{"formula": "a-Al3O3N", "case": "one Ne atom, at one cell's bottleneck, in a ring of 5 Al, 1 N and 4 O atoms, centred 1.07 Å from the nearest atom of the undisturbed glass, closest contact Ne to Al 2.10 Å", "xc": "r2SCAN+rVV10", "remark": "not checked against measurements; a learned potential made the glass; bonds of the glass change", "permeation activation energy EP (maximum along the most favorable pathway through the glass, measured from the free gas) [eV]": 3.03, "overall diffusion barrier along the optimal minimum-energy path (MEP) through the glass, referenced to the lowest-energy site [eV]": 2.42, "permeation-barrier zero-point correction ΔE_ZPE [eV]": 0.04}